Calculated properties

[r2SCANh] rosiaite-type calcium metaantimonate: net magnetization = 0.00 μB/atom
[optB86b-vdW] niobium telluride (Nb3Te2) (I4/mmm): net magnetization = 0.00 μB/atom
[r²SCAN] scandium indium telluride (Sc2InTe) (R-3m): net magnetization = 0.00 μB/atom
[r2SCAN+rVV10] praseodymium tin telluride (Pr3SnTe2) (C2/c) (remark: 4f moments left out): net magnetization = 0.00 μB/atom
[r2SCAN+rVV10] Ag2HgGeSe4 (I-42m): net magnetization = 0.00 μB/atom
[r²SCAN] intermetallic ThPtGa (P-62m): net magnetization = 0.00 μB/atom
[r²SCAN] intermetallic Ba5Mg4Zn4 (I4/m): net magnetization = 0.00 μB/atom
[r²SCAN] intermetallic Sc3Ni2Al4 (P-6): net magnetization = 0.00 μB/atom
[r²SCAN] intermetallic Mo7Tc (Im-3m): net magnetization = 0.00 μB/atom
[r²SCAN] intermetallic LiMg3Ga3 (Cmcm): net magnetization = 0.00 μB/atom
[r2SCAN+U] Cu6CoO8Cl (Fm-3m): net magnetization = 0.00 μB/atom
[r²SCAN] hafnium iridium nitride (Hf3IrN) (Cmcm): net magnetization = 0.00 μB/atom
[r²SCAN] intermetallic Y3Ni6Al2 (Im-3m): net magnetization = 0.00 μB/atom
[HSE06] tantalum oxyphosphate (Pnma): net magnetization = 0.00 μB/atom
[PBEsol] intermetallic Sc3MgAg4 (P4/mmm): net magnetization = 0.00 μB/atom
[r²SCAN] intermetallic TmCuIn2 (I4/mmm) (remark: 4f moments left out): net magnetization = 0.00 μB/atom